Simulation summary

[r2SCAN] tetragonal PbTiO3 in P4mm, Mg on Pb's site: distance from the Mg atom to its nearest neighbour, O (charge 0) = 2.02 Å, displacement of the Mg atom from the lattice site (charge 0) = 0.80 Å
[optB88-vdW//rev-vdW-DF2] layer of Br adatoms on the Si-terminated (10-12) surface of NbSi2, supercell area of 1.53 nm² (remark: not checked against measurements): mean formation energy per adsorbate (0.7 per nm², against Br2(g)) = -2.00 eV, mean formation energy per adsorbate (2.6 per nm², against Br2(g)) = -2.02 eV, mean formation energy per adsorbate (3.9 per nm², against Br2(g)) = -1.99 eV, mean formation energy per adsorbate (5.2 per nm², against Br2(g)) = -1.96 eV
[transition-state theory on r2SCAN+rVV10] bare W(110), reaction HfCpCl3 → C5H4Cl3Hf* + H* (by C-H scission; HfCpCl3 = trichloro(cyclopentadienyl)hafnium) at a full inhibitor layer of acetylacetone (enol) (bound by Hacac → C5H7O2* + ½ H2; 2.7 per nm²), 1.48 nm² cell, gas at 10 Pa (remark: not checked against measurements; assumes that the H is carried off; with estimated vibrations): log10 of the net rate per site in s⁻¹, ignoring competing reactions (150 °C) = -31.4, log10 of the net rate per site in s⁻¹, ignoring competing reactions (250 °C) = -25.7, log10 of the net rate per site in s⁻¹, ignoring competing reactions (350 °C) = -21.9
[r2SCAN+rVV10//rev-vdW-DF2] reaction 2 Ru(acac)2(CO)2(g) + 9 SiH2Cl2(g) → Ru2Si3(s) + 6 SiCl2(g) + 6 C2H2(g) + 12 CO(g) + 14 H2(g) + 6 HCl(g), acac: acetylacetonate (remark: this method missed its lab check, putting depositions too far uphill): electronic reaction energy = 45.71 eV, reaction free energy with each gas at 1 bar (200 °C) = 19.52 eV, reaction free energy with each gas at 1 bar (300 °C) = 14.84 eV, reaction free energy with each gas at 1 bar (400 °C) = 10.14 eV
[r2SCAN-D4//ωB97X-D3(BJ)] gas-phase DEA pathway of LaCl3(C2H4) with LaCl3⁻ as the ionic fragment and C2H4 as the neutral fragment (remark: not checked against measurements): thermochemical threshold energy at 0 K = -0.83 eV
[r2SCAN+rVV10] bare Cu(111), reaction PhCOOH → C7H5O2* + H* (by O-H scission; PhCOOH = benzoic acid), 0.88 nm² cell: O-H distance at the transition state (a bond that the reaction breaks) = 1.41 Å, lower bound on the transition state's imaginary frequency = 1211 cm-1, zero-point correction to the transition-state energy (relative to the separated reactants) = -0.24 eV
[PBEsol on r2SCAN+rVV10 geometries] a free-standing (001) film of 6 cation layers cut from anatase (I41/amd) TiO2, 2×2 cell, with 3 × (O replaced by NH) on each face per 57 Å² cell (remark: not checked against measurements; sensitive to the arrangement of H): magnitude of the difference between its faces' vacuum levels = 0.00 eV
[r2SCAN] amorphous oxide of Ga and Zn in the atomic ratio 1:2, Ga atom (neighbours O at 1.88, 1.89, 1.94 and 2.30 Å; H at 1.66 Å; nearest metal Zn at 2.96 Å; 1.66 Å from the defect) at an O vacancy holding one H (charge 0; as H on metal; the missing O was bonded to 2 Ga and 1 Zn; nearest metals Zn at 1.9 Å, Ga at 2.0 Å, Ga at 2.0 Å, Zn at 2.5 Å and Ga at 3.3 Å) (remark: a learned potential made the glass; it may ionize in a larger cell; this form is never the stable one in HSE06): net s spin on the atom (in its PAW sphere) = 0.021 electrons, net p spin on the atom (in its PAW sphere) = 0.019 electrons, net d spin on the atom (in its PAW sphere) = 0.002 electrons